First-principles data

Compound	Symmetry	System	Functional	Remark	Result
TiCoPtGa	I-4m2	at 4 GPa	MACE-MPA-0 (machine-learned potential)	-	lowest ω$_{opt}$(Γ) (< 0 if imaginary) 115.8 cm-1
Rb$_{2}$TeO$_{3}$ (rubidium tellurite)	P321	+1.5% (0001) biaxial strain	PET-OMAD-S (machine-learned potential)	-	lowest ω$_{opt}$(Γ) (< 0 if imaginary) 49.62 cm-1
MoTlOCl$_{4}$	C2	-	rVV10	-	lowest ω$_{opt}$(Γ) (< 0 if imaginary) 32.55 cm-1
TaPd$_{2}$	Immm	-1.5% [001] uniaxial strain	PET-OMat-S (machine-learned potential)	-	lowest ω$_{opt}$(Γ) (< 0 if imaginary) 111.5 cm-1
CaMgPH	P4/nmm	-	PBEsol	-	lowest ω$_{opt}$(Γ) (< 0 if imaginary) 98.35 cm-1
PdPbF$_{6}$	R$\bar{3}$	+2% (0001) biaxial strain	HSE06	doubtful: it relaxed to a cell whose proportions differ from the given one's by over 8%	lowest ω$_{opt}$(Γ) (< 0 if imaginary) 49.51 cm-1
InGaAsSb	Pmm2	-3% [100] uniaxial strain	PBEsol	-	lowest ω$_{opt}$(Γ) (< 0 if imaginary) 29.36 cm-1
Cs$_{2}$AgBr	P4/mmm	-	SevenNet-l3i5 (machine-learned potential)	-	lowest ω$_{opt}$(Γ) (< 0 if imaginary) 28.47 cm-1
ZrRu$_{3}$B	Pm$\bar{3}$m	-	r2SCAN	-	lowest ω$_{opt}$(Γ) (< 0 if imaginary) 148.9 cm-1
Y$_{3}$HfAl$_{8}$	P3m1	-	MACE-MPA-0 (machine-learned potential)	-	lowest ω$_{opt}$(Γ) (< 0 if imaginary) 82.41 cm-1
GaAl$_{6}$As$_{7}$	I$\bar{4}$m2	-	PET-OMat-S (machine-learned potential)	-	lowest ω$_{opt}$(Γ) (< 0 if imaginary) 52.63 cm-1; mean κ$_{lat}$ (T = 300 K) 39.75 W m⁻¹ K⁻¹; phonon thermal conductivity κ$_{ph}$ in the plane normal to c at 300 K 46.41 W m⁻¹ K⁻¹; orientation-averaged phonon thermal conductivity at 300 K for isotopically pure material 39.97 W m⁻¹ K⁻¹
CsCl-type ruthenium monoaluminide	-	[001]–[110] shear strain: +1.5%	optB88-vdW	-	lowest ω$_{opt}$(Γ) (< 0 if imaginary) 284.1 cm-1
BaLaNO	R3m	+0.5% (10$\bar{1}$0) biaxial strain	PBEsol	-	lowest ω$_{opt}$(Γ) (< 0 if imaginary) 52.68 cm-1
Cs$_{2}$RbCdF$_{6}$	C2/m	-	PBEsol	-	lowest ω$_{opt}$(Γ) (< 0 if imaginary) 20.44 cm-1
BiAlO$_{3}$	P4mm	pressure: 20 GPa	PBEsol	-	lowest ω$_{opt}$(Γ) (< 0 if imaginary) -58.68 cm-1
Mg$_{3}$BN$_{3}$ (magnesium boronitride)	P4/mmm	ε = +2% along [001], all other strain components zero	PET-OMAD-S (machine-learned potential)	-	lowest ω$_{opt}$(Γ) (< 0 if imaginary) 164.9 cm-1
La$_{2}$Pd$_{2}$PSbO$_{2}$	P4mm	-	SevenNet-0 (machine-learned potential)	doubtful: it relaxed to a cell whose proportions differ from the given one's by over 8%	lowest ω$_{opt}$(Γ) (< 0 if imaginary) 52.29 cm-1
CsRbLi$_{3}$I$_{5}$	Cm	-	r2SCAN	-	lowest ω$_{opt}$(Γ) (< 0 if imaginary) 27.33 cm-1
ordered Ta$_{0.5}$Nb$_{0.5}$W$_{5}$	P$\bar{1}$	-	r2SCAN	-	lowest ω$_{opt}$(Γ) (< 0 if imaginary) 135.0 cm-1
Mg$_{2}$Zn$_{4}$Se$_{3}$Te$_{3}$	P3m1	-	PET-OMAD-S (machine-learned potential)	-	lowest ω$_{opt}$(Γ) (< 0 if imaginary) 20.68 cm-1; mean κ$_{lat}$ (T = 300 K) 5.342 W m⁻¹ K⁻¹; phonon thermal conductivity κ$_{ph}$ in the plane normal to c at 300 K 5.818 W m⁻¹ K⁻¹; c-axis κ$_{lat}$ at 300 K 4.390 W m⁻¹ K⁻¹; orientation-averaged phonon thermal conductivity at 300 K for isotopically pure material 5.494 W m⁻¹ K⁻¹
Pb4Cd2Se5Te	P-3m1	+1.5% biaxial strain in the (0001) plane	PET-MAD-S 1.6 (machine-learned potential)	-	lowest ω$_{opt}$(Γ) (< 0 if imaginary) 21.71 cm-1
Sr$_{2}$IrH$_{5}$	I4mm	+1.2% [001] uniaxial strain	PBEsol	-	lowest ω$_{opt}$(Γ) (< 0 if imaginary) 112.2 cm-1
D022 ZrAl3	I4/mmm	-	r2SCAN	-	lowest ω$_{opt}$(Γ) (< 0 if imaginary) 127.8 cm-1
Cs$_{3}$BO$_{3}$ (cesium orthoborate)	P6$_{3}$/m	-	r2SCAN	-	lowest ω$_{opt}$(Γ) (< 0 if imaginary) 29.71 cm-1; average electronic part of the relative permittivity 2.403; mean long-wavelength refractive index 1.550